Calculated properties

[a mean-field microkinetic model on r2SCAN+rVV10//rev-vdW-DF2 (worse than guessing on published processes)] [RhCl(CO)₂]2 + HCOOH thermal ALD of Rh on an Rh(211) substrate, doses: 10 Pa for 2 s then 100 Pa for 10 s, with 5 s purges (remark: this model missed its lab check; every site acts as a step edge in the model; the model has no sink for the precursor's carbon, so any that stays limits growth; the slab's lower magnetic state isn't used; self-limited growth): net Rh GPC at 100 °C = 6.1 atoms/nm²